Calculated properties

With r²SCAN+rVV10, we obtain for the reaction OH* + EtOH → OEt* + H2O (EtOH = ethanol) on amorphous Al2O3 with 7.2×10¹⁴ OH/cm² (A = 1.11 nm² per cell) (remark: one patch of a glass that a learned potential made; the slab has a lower form) a d(Al–O) of the new bond in the product of 1.72 Å.
Calculations on the reaction AlMe3 → AlMe2* + Me* (AlMe3 = trimethylaluminium) on amorphous HfO2 with 6.7×10¹⁴ OH/cm² (A = 1.19 nm² per cell) with r²SCAN+rVV10 (remark: one patch of a glass that a learned potential made) yield a d(Al–O) of the new bond in the product of 1.83 Å and a d(C–Hf) of the new bond in the product of 2.32 Å.